DFT results

amorphous oxide with a metal composition of In:Ga:Zn = 5:1:6, O atom (bonded to 3 In and 1 Zn; 3.23 Å from the defect) at an O vacancy holding one H (charge -1; as H on metal; the missing O was bonded to 2 In and 2 Zn; nearest metals Zn at 1.9 Å, In at 2.1 Å, In at 2.1 Å, Zn at 2.5 Å and In at 3.2 Å) by r2SCAN meta-GGA (remark: not checked against measurements; a learned potential made the glass; it may ionize in a larger cell; metals trap two of the electrons, and in HSE06 such forms are almost never as stable as charge +1; without the cell's charged background, about 0.2 eV higher per unit of positive charge; with the core hole its sign may differ) -> O 1s binding energy shift without final-state effects, relative to the O average in the defect-free film 0.42 eV, initial-state O 1s core-level shift (CLS) from the same atom's binding energy in the pristine structure 0.05 eV
low-density a-InGaZnO₄ model with ρ = 4.75 g·cm⁻³, O atom (bonded to 2 In and 1 Ga; 2.73 Å from the defect) at an O vacancy holding two H (charge 0; as two H on metals; the missing O was bonded to 2 In and 1 Ga; nearest metals Ga at 1.7 Å, In at 2.0 Å, In at 2.4 Å, Ga at 3.3 Å and Zn at 3.8 Å) by r2SCAN meta-GGA (remark: not checked against measurements; a learned potential made the glass; with the core hole its sign may differ) -> O 1s binding energy shift without final-state effects, relative to the O average in the defect-free film 0.05 eV, initial-state O 1s core-level shift (CLS) from the same atom's binding energy in the pristine structure 0.21 eV
amorphous In-Zn oxide (In:Zn = 1:1), O atom (bonded to 1 In and 3 Zn; 3.06 Å from the defect) at interstitial H (charge +1; as a hydroxyl; nearest metals Zn at 2.5 Å, Zn at 2.6 Å, Zn at 2.6 Å, Zn at 2.7 Å and Zn at 2.7 Å) by r2SCAN meta-GGA (remark: not checked against measurements; a learned potential made the glass; the structure isn't a minimum in HSE06; includes a lasting rearrangement of the glass; without the cell's charged background, about 0.2 eV higher per unit of positive charge; with the core hole its sign may differ) -> O 1s binding energy shift without final-state effects, relative to the O average in the defect-free film 0.46 eV, initial-state O 1s core-level shift (CLS) from the same atom's binding energy in the pristine structure 0.19 eV
amorphous In-Ga-Zn oxide (In:Ga:Zn = 2:1:1), O atom (bonded to 1 In, 1 Ga and 2 Zn; 3.73 Å from the defect) at interstitial H (charge -1; as a hydroxyl; nearest metals Ga at 2.4 Å, In at 2.7 Å, In at 2.9 Å, Zn at 2.9 Å and In at 3.1 Å) by r2SCAN meta-GGA (remark: not checked against measurements; a learned potential made the glass; the structure isn't a minimum in HSE06; it may ionize in a larger cell; metals trap two of the electrons, and in HSE06 such forms are almost never as stable as charge +1; includes a lasting rearrangement of the glass; without the cell's charged background, about 0.2 eV higher per unit of positive charge; with the core hole its sign may differ) -> O 1s binding energy shift without final-state effects, relative to the O average in the defect-free film 0.43 eV, initial-state O 1s core-level shift (CLS) from the same atom's binding energy in the pristine structure -0.01 eV
amorphous In-Ga-Zn oxide (In:Ga:Zn = 3:1:1), O atom (bonded to 4 In; 3.00 Å from the defect) at interstitial H (charge -1; as a hydroxyl; nearest metals In at 2.4 Å, In at 2.5 Å, In at 2.9 Å, Ga at 2.9 Å and Ga at 3.3 Å) by r2SCAN meta-GGA (remark: not checked against measurements; a learned potential made the glass; metals trap two of the electrons, and in HSE06 such forms are almost never as stable as charge +1; without the cell's charged background, about 0.2 eV higher per unit of positive charge; with the core hole its sign may differ) -> O 1s binding energy shift without final-state effects, relative to the O average in the defect-free film -0.06 eV, initial-state O 1s core-level shift (CLS) from the same atom's binding energy in the pristine structure -0.24 eV
amorphous In-Ga-Zn oxide (In:Ga:Zn = 2:3:1), O atom (bonded to 3 Ga; 3.46 Å from the defect) at an O vacancy holding one H (charge +1; as H on metal; the missing O was bonded to 2 In and 1 Ga; nearest metals Ga at 1.7 Å, In at 2.1 Å, In at 3.3 Å, In at 3.5 Å and Ga at 3.6 Å) by r2SCAN meta-GGA (remark: not checked against measurements; a learned potential made the glass; without the cell's charged background, about 0.2 eV higher per unit of positive charge; with the core hole its sign may differ) -> O 1s binding energy shift without final-state effects, relative to the O average in the defect-free film -0.28 eV, initial-state O 1s core-level shift (CLS) from the same atom's binding energy in the pristine structure -0.07 eV
amorphous oxide with a metal composition of In:Ga:Zn = 5:1:3, O atom (bonded to 3 In; to 3 In and 1 Ga without the defect; 3.08 Å from the defect) at an O vacancy (charge +2; the missing O was bonded to 3 In and 1 Zn; nearest metals In at 2.3 Å, In at 2.7 Å, Zn at 2.7 Å, In at 2.8 Å and In at 3.4 Å) by r2SCAN meta-GGA (remark: not checked against measurements; a learned potential made the glass; includes a lasting rearrangement of the glass; without the cell's charged background, about 0.2 eV higher per unit of positive charge; with the core hole its sign may differ) -> O 1s binding energy shift without final-state effects, relative to the O average in the defect-free film -0.26 eV, initial-state O 1s core-level shift (CLS) from the same atom's binding energy in the pristine structure -0.23 eV
amorphous oxide with a metal composition of In:Ga:Zn = 3:1:2, O atom (neighbours Ga at 1.85 Å (which has 4 O), In at 2.08 Å (5 O), In at 2.10 Å (6 O); 2.51 Å from the defect) at interstitial H (charge -1; as H on metal; nearest metals In at 1.8 Å, In at 2.1 Å, Zn at 2.6 Å, Ga at 3.1 Å and In at 3.2 Å) by r2SCAN meta-GGA (remark: not checked against measurements; a learned potential made the glass; usually not the lowest form at this charge; without the cell's charged background, about 0.2 eV higher per unit of positive charge; with the core hole its sign may differ) -> O 1s binding energy shift without final-state effects, relative to the O average in the defect-free film -0.45 eV, initial-state O 1s core-level shift (CLS) from the same atom's binding energy in the pristine structure -0.41 eV
amorphous oxide with a metal composition of In:Ga:Zn = 1:3:6, O atom (bonded to 2 Ga and 1 Zn; 2.86 Å from the defect) at an O vacancy holding two H (charge +2; as one H on metal and a hydroxyl; the missing O was bonded to 1 In, 1 Ga and 1 Zn; nearest metals Ga at 2.1 Å, Zn at 2.5 Å, In at 2.7 Å, Zn at 3.3 Å and Ga at 3.5 Å) by r2SCAN meta-GGA (remark: not checked against measurements; a learned potential made the glass; without the cell's charged background, about 0.2 eV higher per unit of positive charge; with the core hole its sign may differ) -> O 1s binding energy shift without final-state effects, relative to the O average in the defect-free film 0.18 eV, initial-state O 1s core-level shift (CLS) from the same atom's binding energy in the pristine structure 0.11 eV
amorphous In-Ga-Zn oxide (In:Ga:Zn = 4:2:3), O atom (bonded to 3 In and 1 Zn; 3.29 Å from the defect) at an O vacancy holding one H (charge -1; as H on metal; the missing O was bonded to 1 In, 1 Ga and 2 Zn; nearest metals Ga at 1.7 Å, Zn at 2.1 Å, In at 2.5 Å, Zn at 2.9 Å and Zn at 3.5 Å) by r2SCAN meta-GGA (remark: not checked against measurements; a learned potential made the glass; it may ionize in a larger cell; metals trap two of the electrons, and in HSE06 such forms are almost never as stable as charge +1; without the cell's charged background, about 0.2 eV higher per unit of positive charge; with the core hole its sign may differ) -> O 1s binding energy shift without final-state effects, relative to the O average in the defect-free film 0.48 eV, initial-state O 1s core-level shift (CLS) from the same atom's binding energy in the pristine structure 0.15 eV
amorphous InZnO_x (In/Zn = 2/1), O atom (bonded to 3 In and 1 Zn; 3.34 Å from the defect) at interstitial H (charge +1; as a hydroxyl; nearest metals Zn at 2.4 Å, In at 2.7 Å, In at 2.7 Å, Zn at 2.8 Å and In at 2.9 Å) by r2SCAN meta-GGA (remark: not checked against measurements; a learned potential made the glass; includes a lasting rearrangement of the glass; without the cell's charged background, about 0.2 eV higher per unit of positive charge; with the core hole its sign may differ) -> O 1s binding energy shift without final-state effects, relative to the O average in the defect-free film -0.32 eV, initial-state O 1s core-level shift (CLS) from the same atom's binding energy in the pristine structure -0.12 eV
amorphous InZnO_x (In/Zn = 1/3), O atom (bonded to 4 Zn; 3.20 Å from the defect) at interstitial H (charge +1; as a hydroxyl; nearest metals Zn at 2.3 Å, In at 2.7 Å, Zn at 2.7 Å, Zn at 2.8 Å and In at 2.8 Å) by r2SCAN meta-GGA (remark: not checked against measurements; a learned potential made the glass; without the cell's charged background, about 0.2 eV higher per unit of positive charge; with the core hole its sign may differ) -> O 1s binding energy shift without final-state effects, relative to the O average in the defect-free film -0.09 eV, initial-state O 1s core-level shift (CLS) from the same atom's binding energy in the pristine structure -0.09 eV
a-In₂O₃, O atom (bonded to 3 In; 2.92 Å from the defect) at an O vacancy holding one H (charge +1; as H on metal; the missing O was bonded to 3 In; nearest metals In at 1.6 Å, In at 2.2 Å, In at 2.4 Å, In at 3.1 Å and In at 3.8 Å) by r2SCAN meta-GGA (remark: not checked against measurements; a learned potential made the glass; includes a lasting rearrangement of the glass; without the cell's charged background, about 0.2 eV higher per unit of positive charge; with the core hole its sign may differ) -> O 1s binding energy shift without final-state effects, relative to the O average in the defect-free film 0.01 eV, initial-state O 1s core-level shift (CLS) from the same atom's binding energy in the pristine structure 0.07 eV
amorphous In-Ga-Zn oxide (In:Ga:Zn = 4:1:1), O atom (bonded to 2 In and 2 Ga; 3.29 Å from the defect) at interstitial H (charge -1; as H on metal; nearest metals In at 1.8 Å, In at 2.1 Å, Zn at 2.2 Å, Zn at 2.8 Å and Ga at 3.0 Å) by r2SCAN meta-GGA (remark: not checked against measurements; a learned potential made the glass; the structure isn't a minimum in HSE06; usually not the lowest form at this charge; without the cell's charged background, about 0.2 eV higher per unit of positive charge; with the core hole its sign may differ) -> O 1s binding energy shift without final-state effects, relative to the O average in the defect-free film 0.48 eV, initial-state O 1s core-level shift (CLS) from the same atom's binding energy in the pristine structure 0.06 eV
amorphous oxide with a metal composition of In:Ga:Zn = 2:1:2, O atom (bonded to 2 In and 2 Zn; 3.64 Å from the defect) at an O vacancy (charge +2; the missing O was bonded to 2 In and 1 Zn; nearest metals In at 2.1 Å, In at 2.4 Å, Zn at 2.7 Å, Ga at 3.1 Å and Zn at 3.4 Å) by r2SCAN meta-GGA (remark: not checked against measurements; a learned potential made the glass; without the cell's charged background, about 0.2 eV higher per unit of positive charge; with the core hole its sign may differ) -> O 1s binding energy shift without final-state effects, relative to the O average in the defect-free film -0.19 eV, initial-state O 1s core-level shift (CLS) from the same atom's binding energy in the pristine structure 0.08 eV
amorphous In-Ga-Zn oxide (In:Ga:Zn = 1:3:2), O atom (bonded to 1 In and 2 Ga; 2.94 Å from the defect) at an O vacancy holding two H (charge 0; as two H on metals; the missing O was bonded to 2 In, 1 Ga and 1 Zn; nearest metals In at 1.6 Å, Ga at 1.8 Å, Zn at 2.7 Å, In at 3.3 Å and Ga at 3.8 Å) by r2SCAN meta-GGA (remark: not checked against measurements; a learned potential made the glass; the structure isn't a minimum in HSE06; includes a lasting rearrangement of the glass; with the core hole its sign may differ) -> O 1s binding energy shift without final-state effects, relative to the O average in the defect-free film 0.20 eV, initial-state O 1s core-level shift (CLS) from the same atom's binding energy in the pristine structure 0.03 eV
amorphous oxide with a metal composition of In:Ga:Zn = 2:2:1, O atom (bonded to 2 In and 2 Ga; 3.67 Å from the defect) at interstitial H (charge -1; as H on metal; nearest metals Ga at 1.8 Å, In at 2.0 Å, In at 2.7 Å, In at 3.0 Å and Ga at 3.0 Å) by r2SCAN meta-GGA (remark: not checked against measurements; a learned potential made the glass; usually not the lowest form at this charge; without the cell's charged background, about 0.2 eV higher per unit of positive charge; with the core hole its sign may differ) -> O 1s binding energy shift without final-state effects, relative to the O average in the defect-free film 0.26 eV, initial-state O 1s core-level shift (CLS) from the same atom's binding energy in the pristine structure -0.31 eV
amorphous oxide with a metal composition of In:Ga:Zn = 1:4:1, O atom (bonded to 2 Ga and 1 Zn; 3.84 Å from the defect) at interstitial H (charge -1; as H on metal; nearest metals Zn at 1.6 Å, Ga at 1.8 Å, Ga at 2.7 Å, Ga at 3.4 Å and Ga at 3.4 Å) by r2SCAN meta-GGA (remark: not checked against measurements; a learned potential made the glass; usually not the lowest form at this charge; without the cell's charged background, about 0.2 eV higher per unit of positive charge; with the core hole its sign may differ) -> O 1s binding energy shift without final-state effects, relative to the O average in the defect-free film -0.13 eV, initial-state O 1s core-level shift (CLS) from the same atom's binding energy in the pristine structure 0.00 eV
a-Ga₂O₃, O atom (bonded to 3 Ga; 2.79 Å from the defect) at interstitial H (charge -1; as H on metal; nearest metals Ga at 1.6 Å, Ga at 2.0 Å, Ga at 2.7 Å, Ga at 2.8 Å and Ga at 3.2 Å) by r2SCAN meta-GGA (remark: not checked against measurements; a learned potential made the glass; usually not the lowest form at this charge; without the cell's charged background, about 0.2 eV higher per unit of positive charge; with the core hole its sign may differ) -> O 1s binding energy shift without final-state effects, relative to the O average in the defect-free film 0.66 eV, initial-state O 1s core-level shift (CLS) from the same atom's binding energy in the pristine structure 0.14 eV